DFT results

Task: estimate the r2SCAN result for TaV2Be16C10 (P4/mmm, No. 123).
Answer: energy of formation -0.3 eV/atom

Task: estimate the r2SCAN result for SrBi2NiSe5 (P3, No. 143).
Answer: energy of formation -0.8 eV/atom

Task: estimate the r2SCAN+rVV10 result for PbS2 (lead(IV) sulfide) (P-3m1, No. 164).
Answer: energy of formation -0.1 eV/atom

Q: What does r2SCAN give for WMo2N3 (P63/mcm)?
A: The energy of formation is -0.5 eV/atom.

Task: estimate the r2SCAN result for TaGa2Ge2 (P42/m).
Answer: energy of formation 0.1 eV/atom

Experimentally, Ni2SiO4 (orthorhombic, Pnma) has a formation enthalpy of -1400.8 kJ/mol (298 K).
Task: estimate the r2SCAN+U result for Ni2SiO4 (nickel orthosilicate) (Pmma, No. 51).
Answer: energy of formation -2.0 eV/atom

Q: What does r2SCAN give for Zn3CrN4 (I-42m, No. 121)?
A: The energy of formation is -0.3 eV/atom.

Task: estimate the r2SCAN result for WNi3 (I4/mmm).
Answer: energy of formation 0.0 eV/atom

Task: estimate the r2SCAN result for HfNi2N (P2_1/c, No. 14).
Answer: energy of formation -0.9 eV/atom

Q: What does HSE06 give for BaMn3FeF11 (R3c)?
A: The energy of formation is -3.1 eV/atom.

Task: estimate the r2SCAN result for Ta4C3 (P4_122, No. 91).
Answer: energy of formation -0.7 eV/atom

Q: What does r2SCAN give for Ta3FeRu4 (Pbam, No. 55)?
A: The energy of formation is -0.3 eV/atom.

Experimentally, FeO(OH) (goethite (α), Pnma) has a formation enthalpy of -559.3 kJ/mol (298 K).
Task: estimate the r2SCAN+U result for FeO(OH) (iron oxyhydroxide) (R3m, No. 160).
Answer: energy of formation -1.4 eV/atom

Q: What does PBEsol give for Cr7Ge (P-4m2, No. 115)?
A: The energy of formation is 0.0 eV/atom.

Task: estimate the HSE06 result for Li4SnTe4 (Aea2, No. 41).
Answer: energy of formation -0.8 eV/atom

Q: What does r2SCAN give for Ca5P8 (C2/m, No. 12)?
A: The energy of formation is -1.1 eV/atom.